Simulation summary

r2SCAN with HSE06 band edges predicts that the Mg vacancy in normal spinel Mg2TiO4 has an unpaired electron count at charge -1 of 1 and an unpaired electron count at charge -2 of 0.00.

DD-RSH-CAM predicts that a Pm-for-Na substitution in K1 La1 Na1 Nb1 O5 in P4/nmm, tetragonal (remark: further charges may be stable; 4f levels left out) has a (2+/+) CTL above the VBM of 5.52 eV, a (2+/+) CTL below the CBM of 1.24 eV, a (+/0) CTL above the VBM of 6.02 eV, a (+/0) CTL below the CBM of 0.75 eV, a (0/2−) CTL above the VBM of 6.44 eV and a (0/2−) CTL below the CBM of 0.32 eV.

r2SCAN with HSE06 band edges gives a Br interstitial in B1 Ba2 Br1 O3 in P-3m1, trigonal (remark: further charges may be stable) a (0/−) CTL above the VBM of 0.85 eV and a (0/−) CTL below the CBM of 4.04 eV.

HSE predicts that Nb on Sn's site next to a vacancy of Sn in rutile SnO2 in P42/mnm (remark: Nb_Sn–v_Sn(+1) can rearrange into a lower defect; the host may rearrange around Nb_Sn–v_Sn(+1); Nb_Sn–v_Sn can rearrange into a lower defect; v_Sn(0) can rearrange into a lower defect; the host may rearrange around v_Sn(0); v_Sn can rearrange into a lower defect) has a binding energy of the complex (isolated defects minus complex) for Fermi level at the valence band maximum of 1.65 eV.

r2SCAN+rVV10 gives Br1 Pa1 Se1 in Pmmn, orthorhombic a magnitude of ms(Pa) with SOC of 0.94 μB.

r2SCAN+U predicts that a (001) slab of F5 Fe1 Sr1 in P21/c, monoclinic (F-terminated, with F and F beneath) has a position of filled surface states above the valence band edge of 0.66 eV, an onset of empty surface states below the bulk CB edge of 0.14 eV and a direction-averaged surface stress (tensile positive) of 0.6 N/m.

r2SCAN+rVV10 gives a (001) slab of B1 K3 S3 in P21/c, monoclinic (K-terminated, with KS beneath, from the bulk band edges) an ionization potential (IP) of 4.1 eV.

r2SCAN with HSE06 band edges gives the O vacancy in In2 Mo1 O6 in P42/mnm, tetragonal (site 4f at 0.28 0.28 0) (remark: further charges may be stable) a 300 K emission peak width (FWHM) for capture of a VBM hole by the +1 charge state of 0.56 eV.

r²SCAN gives a (0001) slab of hexagonal Fe3Sn (Fe3Sn-terminated, with Fe3Sn beneath) a displacement of surface iron atoms away from the middle of the slab of -0.10 Å and a displacement of surface tin atoms away from the middle of the slab of 0.34 Å.

r2SCAN with HSE06 band edges gives a Pb-for-C substitution in 4H-SiC (site 2b at 1/3 2/3 0.44) a ZPL (e⁻ capture at q = +1) of 1.86 eV, an E_rel (e⁻ capture at q = +1) of 0.35 eV, an average phonon energy for electron capture in charge state +1 of 82 meV, a lower bound on the Huang–Rhys factor S for electron capture in charge state +1 of 4.2, a classical barrier for electron capture by multiphonon emission at a center of charge +1 of 1.66 eV and a peak emission energy Eem for electron capture at charge +1 (if radiative) of 1.52 eV.

r2SCAN+U predicts that a (10-1) slab of Cr1 F1 O4 S1 in C2/c, monoclinic (O-terminated, with CrSO2F beneath) has a magnetic moment within the atomic spheres of the uppermost Cr atoms of 2.35 μB.

r2SCAN with HSE06 band edges predicts that F on Se's site in CdAl4As4Se in R3m (remark: further charges may be stable) has a ZPL for capture of a valence-band hole (initial charge state 0) of 1.18 eV, a relaxation energy E_rel (hole capture, initial charge 0) of 0.70 eV, a mean phonon energy ħω for hole capture at q = 0 of 15 meV, a lower limit on the Huang–Rhys factor for hole capture by a center of charge 0 of 47.0, a classical hole capture barrier (q = 0) of 0.08 eV and a vertical emission energy for radiative hole capture by the 0 state of 0.48 eV.

r²SCAN predicts that Sc3RuC4 in Immm has a ΔEf of -0.6 eV atom⁻¹.

r2SCAN+U predicts that a (100) slab of Mn1 Na5 O4 in Pmn21, orthorhombic (Na-terminated, with Na and O beneath, from the bulk band edges) has an E_vac − E_CBM of 1.5 eV.

r2SCAN with HSE06 band edges gives an O interstitial in corundum-type Mg4Nb2O9 a spectral width of the emission at T = 300 K (e⁻ capture, initial q = -1) of 0.73 eV.

HSE predicts that a Sr-for-Zr substitution next to a Mg-for-Zr substitution in baddeleyite (ZrO2) (remark: the host may rearrange around Mg_Zr–Sr_Zr(0)) has a metastable (0/−) CTL above the VBM of 1.16 eV and a metastable (0/−) CTL below the CBM of 4.05 eV.

r²SCAN predicts that a (100) slab of Al2 Sc1 Zr1 in P4/mmm, tetragonal (terminated by half a layer of Al, with ScZr beneath) has a surface energy per unit area of 1.7 J/m2.

HSE predicts that a (110) slab of In1 O8 P2 Sc1 in I-4m2, tetragonal (terminated by 2 O, with ScP beneath, from the bulk band edges) has an ionization potential (IP) of 9.5 eV.

HSE gives a Pb-on-Te antisite in β-PbTeO3 (remark: further charges may be stable) a (2+/0) CTL above the VBM of 0.64 eV, a (2+/0) CTL below the CBM of 3.18 eV, a (0/2−) CTL above the VBM of 1.49 eV and a (0/2−) CTL below the CBM of 2.34 eV.

r2SCAN+U gives PdCrO2 delafossite a ΔEf of -1.7 eV atom⁻¹.

r2SCAN with HSE06 band edges gives a Zr-for-Lu substitution in B5 Lu3 O12 in Pmna, orthorhombic (site 4e at 0.13 0 0, in the growth that favours it most) a defect formation energy at the valence band maximum (q = +1) of -3.67 eV, a defect formation energy at the valence band maximum (q = 0) of 1.23 eV and a defect formation energy at the valence band maximum (q = -1) of 8.30 eV.

r²SCAN predicts that the neutral H vacancy in H2 Ho1 in Fm-3m, cubic (H-rich) has an unrelaxed formation energy E_f of 1.59 eV.

r2SCAN with HSE06 band edges gives Mg on Cu's site in stannite Cu2CdGeSe4 in I-42m (remark: further charges may be stable) a (+/0) CTL above the VBM of 0.84 eV and a (+/0) CTL below the CBM of 0.01 eV.

HSE predicts that an Al-for-Si substitution in Ga2 Mg1 N4 Si1 in I-42m, tetragonal has a (0/−) CTL above the VBM of 0.63 eV and a (0/−) CTL below the CBM of 3.56 eV.